DFT results

SrCaPI (space group R3m)
functional: DFT (PBEsol)
εs: 12

K2Li2ThO4 (space group C2/m), -0.75% biaxial strain in the (001) plane
functional: DFT (PBEsol)
εs: 10